Simulation summary

compound & space group & functional & density [g/cm3] & mean NN distance [Å] & unit cell dimension a [Å] & lattice constant c [Å] & mean bond length between the Zn site and its 4 nearest neighbours [Å] \\
\hline
trigonal MgZnSeTe & P3m1, #156 & DFT (r2SCAN) & 4.427 & 2.582 & 4.258 & 7.076 & 2.581 \\